Simulation summary

Crystal, Case, Theory, Remark, Result
the reaction CCC(C)O* → CCO* + C2* on Ru(10-11), -, harmonic transition-state theory on r²SCAN+rVV10//rev-vdW-DF2, the same calculation in rev-vdW-DF2 missed its lab check on barriers, log10 of the forward rate constant in s⁻¹ at 200 °C 5.9; log10 of the forward rate constant in s⁻¹ at 300 °C 7.1; log10 of the forward rate constant in s⁻¹ at 400 °C 8.0; base-10 logarithm of the per-site reverse rate constant in s⁻¹ at 300 °C and unit coverages 1.1
reaction CH2CHCHC* → CHCHCHC* + H* on Si-terminated ZrSi2(021) (axes c < a < b), -, harmonic transition-state theory on r²SCAN+rVV10//rev-vdW-DF2, the same calculation in rev-vdW-DF2 missed its lab check on barriers, log10 of the forward rate constant in s⁻¹ at 200 °C 1.0; log10 of the forward rate constant in s⁻¹ at 300 °C 3.1; log10 of the forward rate constant in s⁻¹ at 400 °C 4.5; base-10 logarithm of the per-site reverse rate constant in s⁻¹ at 300 °C and unit coverages 3.1
the reaction CCN* → CN* + C* on Si-terminated PtSi(011) (axes b < a < c), -, harmonic transition-state theory on optB88-vdW//rev-vdW-DF2, the same calculation in rev-vdW-DF2 missed its lab check on barriers; the surface itself rearranges, log10 of the forward rate constant in s⁻¹ at 200 °C -9.7; log10 of the forward rate constant in s⁻¹ at 300 °C -5.8; log10 of the forward rate constant in s⁻¹ at 400 °C -3.0; base-10 logarithm of the per-site reverse rate constant in s⁻¹ at 300 °C and unit coverages 1.6
elementary step Al(CH3)2F* + * → Al(CH3)2* + F* on Mo(110), -, harmonic transition-state theory on RPBE//rev-vdW-DF2, a pose with a barely broken bond is lower, log10 of the forward rate constant in s⁻¹ at 200 °C 7.2; log10 of the forward rate constant in s⁻¹ at 300 °C 8.3; log10 of the forward rate constant in s⁻¹ at 400 °C 9.0
the reaction cyclo[CCH(O)CHCHCHCH]* + O* → cyclo[CCCH(O)CHCHCH]* + OH* on Rh(211), -, harmonic transition-state theory on rev-vdW-DF2, this method missed its lab check on barriers, "log₁₀(k1/s⁻¹), forward step, per site with θ = 1 for each adsorbed reactant, T = 200 °C 2.6; log₁₀(k1/s⁻¹), forward step, per site with θ = 1 for each adsorbed reactant, T = 300 °C 4.5; log₁₀(k1/s⁻¹), forward step, per site with θ = 1 for each adsorbed reactant, T = 400 °C 5.8; base-10 logarithm of the per-site reverse rate constant in s⁻¹ at 300 °C and unit coverages 2.0"
RhCl2 + H → RhCl + HCl reaction with all species adsorbed on Al/Rh-terminated RhAl(110), -, harmonic transition-state theory on r²SCAN+rVV10//rev-vdW-DF2, "the same calculation in rev-vdW-DF2 missed its lab check on barriers; only an estimate, as no saddle converged", "log₁₀(k1/s⁻¹), forward step, per site with θ = 1 for each adsorbed reactant, T = 200 °C -6.2; log₁₀(k1/s⁻¹), forward step, per site with θ = 1 for each adsorbed reactant, T = 300 °C -2.6; log₁₀(k1/s⁻¹), forward step, per site with θ = 1 for each adsorbed reactant, T = 400 °C -0.1; base-10 logarithm of the per-site reverse rate constant in s⁻¹ at 300 °C and unit coverages 12.5"
reaction Me-amd* + O* → CH3NC(CH3)NCH2* + OH* on Ir(111), "Me-amd: N,N'-dimethylacetamidinate", harmonic transition-state theory on optB88-vdW//rev-vdW-DF2, the same calculation in rev-vdW-DF2 missed its lab check on barriers, "log₁₀(k1/s⁻¹), forward step, per site with θ = 1 for each adsorbed reactant, T = 200 °C -0.3; log₁₀(k1/s⁻¹), forward step, per site with θ = 1 for each adsorbed reactant, T = 300 °C 2.0; log₁₀(k1/s⁻¹), forward step, per site with θ = 1 for each adsorbed reactant, T = 400 °C 3.5; base-10 logarithm of the per-site reverse rate constant in s⁻¹ at 300 °C and unit coverages 1.8"
surface reaction Cu(cyclo[CH2CH2CHCHCH2CHCHCH])_ads → Cu_ads + cyclo[CH2CH2CHCHCH2CHCHCH]_ads on Cu(111), -, harmonic transition-state theory on r²SCAN+rVV10//rev-vdW-DF2, the same calculation in rev-vdW-DF2 missed its lab check on barriers; DFT didn't follow the whole path, log10 of the forward rate constant in s⁻¹ at 200 °C 6.4; log10 of the forward rate constant in s⁻¹ at 300 °C 7.4; log10 of the forward rate constant in s⁻¹ at 400 °C 8.0; base-10 logarithm of the per-site reverse rate constant in s⁻¹ at 300 °C and unit coverages 10.9
loss of one CH3CH(CH2)CH3 ligand from Ta(CH3CH(CH2)CH3)(CH3)3Cl* to form Ta(CH3)3Cl* and CH3CH(CH2)CH3* on aluminum-terminated Al3Ta(110), -, harmonic transition-state theory on optB88-vdW//rev-vdW-DF2, the same calculation in rev-vdW-DF2 missed its lab check on barriers, log10 of the forward rate constant in s⁻¹ at 200 °C 7.8; log10 of the forward rate constant in s⁻¹ at 300 °C 8.6; log10 of the forward rate constant in s⁻¹ at 400 °C 9.2; base-10 logarithm of the per-site reverse rate constant in s⁻¹ at 300 °C and unit coverages -3.5
adsorbed CoCl2 + adsorbed H → adsorbed CoCl + adsorbed HCl on Si-terminated CoSi2(111), -, harmonic transition-state theory on RPBE//rev-vdW-DF2, "the saddle is only one stage's, and another may be higher; DFT didn't follow the whole path", "log₁₀(k1/s⁻¹), forward step, per site with θ = 1 for each adsorbed reactant, T = 200 °C 3.9; log₁₀(k1/s⁻¹), forward step, per site with θ = 1 for each adsorbed reactant, T = 300 °C 5.7; log₁₀(k1/s⁻¹), forward step, per site with θ = 1 for each adsorbed reactant, T = 400 °C 6.9; base-10 logarithm of the per-site reverse rate constant in s⁻¹ at 300 °C and unit coverages 10.9"
reaction cyclo[CH2CH2CH2CHCH2CH2CHCH]* → cod* + H* on Al-terminated θ-CuAl2(001), "cod: 1,5-cyclooctadiene", harmonic transition-state theory on r²SCAN+rVV10//rev-vdW-DF2, the same calculation in rev-vdW-DF2 missed its lab check on barriers; the surface itself rearranges, log10 of the forward rate constant in s⁻¹ at 200 °C 1.2; log10 of the forward rate constant in s⁻¹ at 300 °C 3.3; log10 of the forward rate constant in s⁻¹ at 400 °C 4.7; base-10 logarithm of the per-site reverse rate constant in s⁻¹ at 300 °C and unit coverages 5.3
"F–P bond cleavage in adsorbed PF, leaving F* and P*, on NiAl(110) with mixed Al/Ni termination", -, harmonic transition-state theory on rev-vdW-DF2, this method missed its lab check on barriers; the saddle is mainly another motion than the bond's breaking, log10 of the forward rate constant in s⁻¹ at 200 °C 7.3; log10 of the forward rate constant in s⁻¹ at 300 °C 8.3; log10 of the forward rate constant in s⁻¹ at 400 °C 9.0; base-10 logarithm of the per-site reverse rate constant in s⁻¹ at 300 °C and unit coverages 1.8
reaction Ti(N(CH3)2)Cp(NH)* → Ti(HN(CH3)2)CpN* on N/Ti-terminated TiN(100), -, harmonic transition-state theory on r²SCAN+rVV10//rev-vdW-DF2, the same calculation in rev-vdW-DF2 missed its lab check on barriers; further bonds break past the saddle, log10 of the forward rate constant in s⁻¹ at 200 °C -11.8; log10 of the forward rate constant in s⁻¹ at 300 °C -7.4; log10 of the forward rate constant in s⁻¹ at 400 °C -4.3; log10 of the reverse rate constant in s⁻¹ at 300 °C 7.2
adsorbed NH3 + adsorbed Cl → adsorbed NH2 + adsorbed HCl on Si-terminated NbSi2(10-12), -, harmonic transition-state theory on RPBE//rev-vdW-DF2, -, "log₁₀(k1/s⁻¹), forward step, per site with θ = 1 for each adsorbed reactant, T = 200 °C 1.3; log₁₀(k1/s⁻¹), forward step, per site with θ = 1 for each adsorbed reactant, T = 300 °C 3.4; log₁₀(k1/s⁻¹), forward step, per site with θ = 1 for each adsorbed reactant, T = 400 °C 4.9; base-10 logarithm of the per-site reverse rate constant in s⁻¹ at 300 °C and unit coverages 7.5"
reaction CpH* → (Cp)* + H* on Ni-terminated δ-Ni2Si(100) (axes b < a < c), -, harmonic transition-state theory on optB88-vdW//rev-vdW-DF2, the same calculation in rev-vdW-DF2 missed its lab check on barriers, log10 of the forward rate constant in s⁻¹ at 200 °C 2.6; log10 of the forward rate constant in s⁻¹ at 300 °C 4.5; log10 of the forward rate constant in s⁻¹ at 400 °C 5.8; base-10 logarithm of the per-site reverse rate constant in s⁻¹ at 300 °C and unit coverages 5.9; common logarithm of the reaction probability per molecule striking the surface from the gas at 300 °C 0.0
*Ti(N(CH3)2)2Cl2 + *AlH2 → *Ti(N(CH3)2)2Cl + *AlH2Cl on Al3Ti(110) (Al-terminated), -, harmonic transition-state theory on r²SCAN+rVV10//rev-vdW-DF2, the same calculation in rev-vdW-DF2 missed its lab check on barriers, "log₁₀(k1/s⁻¹), forward step, per site with θ = 1 for each adsorbed reactant, T = 200 °C 7.5; log₁₀(k1/s⁻¹), forward step, per site with θ = 1 for each adsorbed reactant, T = 300 °C 8.4; log₁₀(k1/s⁻¹), forward step, per site with θ = 1 for each adsorbed reactant, T = 400 °C 9.1; base-10 logarithm of the per-site reverse rate constant in s⁻¹ at 300 °C and unit coverages 5.2"